First-principles data

Calculations on MgV$_2$O$_6$ (magnesium vanadium oxide) (space group C2/m) (temperature: 300) with Boltzmann equation in PET-MAD, on a structure that the potential relaxed and DFT didn't yield a relative coherence contribution to the lattice thermal conductivity at 300 K (BTE, machine-learned potential) of 12.29 %, a four-phonon scattering fraction for heat-carrying phonons at 300 K (BTE, MLIP) of 7.9 %, a MLIP-BTE mean free path Λ$_{50}$ at 50% thermal conductivity accumulation at 300 K of 5.0 nm, an a-axis lattice thermal conductivity at 300 K (BTE, machine-learned potential) of 4.17 W m-1 K-1, a κ$_{ph}$,b (300 K, MLIP + BTE) of 6.24 W m-1 K-1 and a lattice thermal conductivity along [001] at 300 K obtained by solving the BTE with MLIP force constants of 3.87 W m-1 K-1.
With Boltzmann equation in PET-MAD, on a structure that the potential relaxed and DFT didn't, we obtain for RhSbTe (space group P2$_1$3) (temperature: 300) a relative coherence contribution to the lattice thermal conductivity at 300 K (BTE, machine-learned potential) of 1.47 %, a four-phonon scattering fraction for heat-carrying phonons at 300 K (BTE, MLIP) of 4.1 %, a MLIP-BTE mean free path Λ$_{50}$ at 50% thermal conductivity accumulation at 300 K of 91.6 nm, an a-axis lattice thermal conductivity at 300 K (BTE, machine-learned potential) of 17.70 W m-1 K-1, a κ$_{ph}$,b (300 K, MLIP + BTE) of 17.70 W m-1 K-1 and a lattice thermal conductivity along [001] at 300 K obtained by solving the BTE with MLIP force constants of 17.70 W m-1 K-1.
With Boltzmann equation in PET-MAD, on a structure that the potential relaxed and DFT didn't, we obtain for CuAuWTe$_4$ (copper gold tungsten telluride) (space group I222) (temperature: 300) a relative coherence contribution to the lattice thermal conductivity at 300 K (BTE, machine-learned potential) of 3.09 %, a four-phonon scattering fraction for heat-carrying phonons at 300 K (BTE, MLIP) of 11.8 %, a MLIP-BTE mean free path Λ$_{50}$ at 50% thermal conductivity accumulation at 300 K of 37.9 nm, an a-axis lattice thermal conductivity at 300 K (BTE, machine-learned potential) of 2.02 W m-1 K-1, a κ$_{ph}$,b (300 K, MLIP + BTE) of 2.42 W m-1 K-1 and a lattice thermal conductivity along [001] at 300 K obtained by solving the BTE with MLIP force constants of 0.49 W m-1 K-1.
With Boltzmann equation in PET-MAD, on a structure that the potential relaxed and DFT didn't, we obtain for Ga$_2$GeS (space group Pna2$_1$) (temperature: 300) a relative coherence contribution to the lattice thermal conductivity at 300 K (BTE, machine-learned potential) of 2.74 %, a four-phonon scattering fraction for heat-carrying phonons at 300 K (BTE, MLIP) of 8.7 %, a MLIP-BTE mean free path Λ$_{50}$ at 50% thermal conductivity accumulation at 300 K of 103.8 nm, an a-axis lattice thermal conductivity at 300 K (BTE, machine-learned potential) of 6.11 W m-1 K-1, a κ$_{ph}$,b (300 K, MLIP + BTE) of 7.74 W m-1 K-1 and a lattice thermal conductivity along [001] at 300 K obtained by solving the BTE with MLIP force constants of 6.78 W m-1 K-1.
With Boltzmann equation in PET-MAD, on a structure that the potential relaxed and DFT didn't, we obtain for ordered Ga$_{0.2}$Al$_{0.8}$As (space group R3m) (temperature: 300) a relative coherence contribution to the lattice thermal conductivity at 300 K (BTE, machine-learned potential) of 0.00 %, a four-phonon scattering fraction for heat-carrying phonons at 300 K (BTE, MLIP) of 14.0 %, a MLIP-BTE mean free path Λ$_{50}$ at 50% thermal conductivity accumulation at 300 K of 211.5 nm, an a-axis lattice thermal conductivity at 300 K (BTE, machine-learned potential) of 50.32 W m-1 K-1, a κ$_{ph}$,b (300 K, MLIP + BTE) of 50.32 W m-1 K-1 and a lattice thermal conductivity along [001] at 300 K obtained by solving the BTE with MLIP force constants of 31.07 W m-1 K-1.
Calculations on HgNiO$_2$ (mercury nickel oxide) (space group R$\bar{3}$m) (temperature: 300) with Boltzmann equation in PET-OMat, on a structure that the potential relaxed and DFT didn't yield a relative coherence contribution to the lattice thermal conductivity at 300 K (BTE, machine-learned potential) of 0.66 %, a four-phonon scattering fraction for heat-carrying phonons at 300 K (BTE, MLIP) of 7.6 %, a MLIP-BTE mean free path Λ$_{50}$ at 50% thermal conductivity accumulation at 300 K of 69.6 nm, an a-axis lattice thermal conductivity at 300 K (BTE, machine-learned potential) of 13.99 W m-1 K-1, a κ$_{ph}$,b (300 K, MLIP + BTE) of 13.99 W m-1 K-1 and a lattice thermal conductivity along [001] at 300 K obtained by solving the BTE with MLIP force constants of 28.27 W m-1 K-1.
Calculations on half-Heusler TiPtGe (temperature: 300) with Boltzmann equation in PET-MAD, on a structure that the potential relaxed and DFT didn't yield a relative coherence contribution to the lattice thermal conductivity at 300 K (BTE, machine-learned potential) of 0.66 %, a four-phonon scattering fraction for heat-carrying phonons at 300 K (BTE, MLIP) of 4.4 %, a MLIP-BTE mean free path Λ$_{50}$ at 50% thermal conductivity accumulation at 300 K of 226.3 nm, an a-axis lattice thermal conductivity at 300 K (BTE, machine-learned potential) of 25.35 W m-1 K-1, a κ$_{ph}$,b (300 K, MLIP + BTE) of 25.35 W m-1 K-1 and a lattice thermal conductivity along [001] at 300 K obtained by solving the BTE with MLIP force constants of 25.35 W m-1 K-1.
With Boltzmann equation in PET-MAD, on a structure that the potential relaxed and DFT didn't, we obtain for CuInTe$_2$ (copper indium telluride) (space group P$\bar{4}$m2) (temperature: 300) a relative coherence contribution to the lattice thermal conductivity at 300 K (BTE, machine-learned potential) of 0.45 %, a four-phonon scattering fraction for heat-carrying phonons at 300 K (BTE, MLIP) of 20.7 %, a MLIP-BTE mean free path Λ$_{50}$ at 50% thermal conductivity accumulation at 300 K of 122.5 nm, an a-axis lattice thermal conductivity at 300 K (BTE, machine-learned potential) of 10.32 W m-1 K-1, a κ$_{ph}$,b (300 K, MLIP + BTE) of 10.32 W m-1 K-1 and a lattice thermal conductivity along [001] at 300 K obtained by solving the BTE with MLIP force constants of 8.49 W m-1 K-1. As measured, CuInTe2 (chalcopyrite, I-42d) has a thermal conductivity of 4.9 W/(m K) (300 K).
With Boltzmann equation in PET-MAD, on a structure that the potential relaxed and DFT didn't, we obtain for BiAuS$_2$ (bismuth gold sulfide) (space group C2/m) (temperature: 300) a relative coherence contribution to the lattice thermal conductivity at 300 K (BTE, machine-learned potential) of 16.05 %, a four-phonon scattering fraction for heat-carrying phonons at 300 K (BTE, MLIP) of 14.9 %, a MLIP-BTE mean free path Λ$_{50}$ at 50% thermal conductivity accumulation at 300 K of 6.3 nm, an a-axis lattice thermal conductivity at 300 K (BTE, machine-learned potential) of 0.71 W m-1 K-1, a κ$_{ph}$,b (300 K, MLIP + BTE) of 1.13 W m-1 K-1 and a lattice thermal conductivity along [001] at 300 K obtained by solving the BTE with MLIP force constants of 0.71 W m-1 K-1.
Calculations on Ba$_3$Sc$_2$Te$_6$ (barium scandium telluride) (space group R$\bar{3}$c) (temperature: 300) with Boltzmann equation in PET-MAD, on a structure that the potential relaxed and DFT didn't yield a relative coherence contribution to the lattice thermal conductivity at 300 K (BTE, machine-learned potential) of 16.11 %, a four-phonon scattering fraction for heat-carrying phonons at 300 K (BTE, MLIP) of 8.1 %, a MLIP-BTE mean free path Λ$_{50}$ at 50% thermal conductivity accumulation at 300 K of 13.6 nm, an a-axis lattice thermal conductivity at 300 K (BTE, machine-learned potential) of 0.78 W m-1 K-1, a κ$_{ph}$,b (300 K, MLIP + BTE) of 0.78 W m-1 K-1 and a lattice thermal conductivity along [001] at 300 K obtained by solving the BTE with MLIP force constants of 1.26 W m-1 K-1.
With Boltzmann equation in PET-MAD, on a structure that the potential relaxed and DFT didn't, we obtain for KF (potassium fluoride) (space group Fm$\bar{3}$m) (temperature: 300) a relative coherence contribution to the lattice thermal conductivity at 300 K (BTE, machine-learned potential) of 1.83 %, a four-phonon scattering fraction for heat-carrying phonons at 300 K (BTE, MLIP) of 26.1 %, a MLIP-BTE mean free path Λ$_{50}$ at 50% thermal conductivity accumulation at 300 K of 11.9 nm, an a-axis lattice thermal conductivity at 300 K (BTE, machine-learned potential) of 7.14 W m-1 K-1, a κ$_{ph}$,b (300 K, MLIP + BTE) of 7.14 W m-1 K-1 and a lattice thermal conductivity along [001] at 300 K obtained by solving the BTE with MLIP force constants of 7.14 W m-1 K-1. Experimentally, KF (Fm-3m) has a thermal conductivity of 7.1 W/(m K) (293 K) and a thermal conductivity of 7.1 W/(m K) (273 K, sample pressed at 8000 atm).
Calculations on CaPtO$_3$ (calcium platinum oxide) (space group R$\bar{3}$) (temperature: 300) with Boltzmann equation in PET-MAD, on a structure that the potential relaxed and DFT didn't yield a relative coherence contribution to the lattice thermal conductivity at 300 K (BTE, machine-learned potential) of 4.57 %, a four-phonon scattering fraction for heat-carrying phonons at 300 K (BTE, MLIP) of 7.3 %, a MLIP-BTE mean free path Λ$_{50}$ at 50% thermal conductivity accumulation at 300 K of 28.0 nm, an a-axis lattice thermal conductivity at 300 K (BTE, machine-learned potential) of 7.97 W m-1 K-1, a κ$_{ph}$,b (300 K, MLIP + BTE) of 7.97 W m-1 K-1 and a lattice thermal conductivity along [001] at 300 K obtained by solving the BTE with MLIP force constants of 4.83 W m-1 K-1.